Calculated properties

tetragonal intermetallic Fe14CoNi [I4/mmm], -1% (001) biaxial strain; PBEsol; mean atomic volume 10.9 A^3/atom
monoclinic CdLaCuAsP [Cm]; HSEsol; theoretical min. direct gap 1.416 eV
cubic intermetallic HgSnBi2 [Fm-3m], under 1.5 GPa pressure; PET-OMAD-S (machine-learned potential); mean atomic volume 26.6 A^3/atom
monoclinic K2NaLiPbO4 [Cm]; MS2; theoretical VBM–CBM gap 1.58 eV
trigonal sodium lithium uranium oxide (Na2Li4UO6) [P-3m1]; PBEsol; hole conductivity effective mass (directional harmonic mean) 3.177 m0
Cu2SnSb [P-6m2]; PET-OMat-S (machine-learned potential); GH 25.37 GPa; isotropic Young's modulus in the Voigt–Reuss–Hill (VRH) scheme 68.32 GPa; elastic stiffness constant C11 101.3 GPa; elastic stiffness constant C12 63.63 GPa; elastic stiffness constant C13 56.54 GPa; elastic stiffness constant C33 113.1 GPa
KLaAs [Imm2], at 6 GPa; PET-MAD-S 1.6 (machine-learned potential); mean atomic volume 27.1 A^3/atom
rhombohedral intermetallic Co2RuAl4 [R3m]; r2SCAN; mean atomic volume 13.6 A^3/atom
cubic CsPbCl3 [Pm-3m], +1% biaxial strain in the (001) plane; r2SCAN; theoretical min. direct gap 2.496 eV
monoclinic Mo3SSe5 [Cm], -0.75% (001) biaxial strain; r2SCAN+D3(BJ); theoretical min. direct gap 1.560 eV
Fe3C [R-3c]; r2SCAN; theoretical VBM–CBM gap 0.00 eV [expt.: Fe3C (Pnma): band gap = 0 eV (a metal, no gap)]
AuCl3 [P21/c], at 8 GPa; LDA (remark: doubtful); hole conductivity effective mass (directional harmonic mean) 1.904 m0